Computed values

CaLiN (space group P42/mmc) / PBEsol / electron effective mass m*: 0.28 m_0
Ge8PbSi3 (space group P3m1), under 2 GPa pressure / PET-OMAD-S (machine-learned potential) / lowest zone-center optical phonon frequency (negative if imaginary): 24.62 cm^-1
RbLaSnBr6 (space group P312) / r2SCAN / length of lattice vector a: 7.741 Å / lattice parameter c: 7.256 Å / density ρ: 3.627 g/cm³ / average distance from each atom to its closest neighbor: 3.015 Å / minimum first-shell coordination distance d_min of Sn: 2.983 Å / longest Sn–X distance (X = first-shell neighbor): 2.983 Å
AgCu2SbTe4 (space group I-42m), under 6 GPa pressure / HSE06 (remark: doubtful) / computed Eg: 0.47 eV